isolated system of one neutral sulfur atom and one neutral molybdenum atom, lowest-energy state found, separate α and β spatial orbitals by scalar-relativistic Hartree-Fock (remark: unlike r2SCAN's) → excess of α over β electrons at an interatomic distance of 0.4 Å 2, excess of α over β electrons at an interatomic distance of 0.45 Å 2, excess of α over β electrons at an interatomic distance of 0.5 Å 2, excess of α over β electrons at an interatomic distance of 1 Å 4, excess of α over β electrons at an interatomic distance of 1.1 Å 2, excess of α over β electrons at an interatomic distance of 1.2 Å 4
amorphous In-Ga-O with In:Ga = 1:5, O atom (bonded to 3 Ga; 3.41 Å from the defect) at interstitial H (charge -1; as H on metal; nearest metals Ga at 1.5 Å, Ga at 2.8 Å, Ga at 3.1 Å, Ga at 3.3 Å and In at 3.4 Å) by HSE06 on r2SCAN geometries (remark: such values missed their lab check; a learned potential made the glass; usually not the lowest form at this charge) → ¹⁷O C_Q 3.77 MHz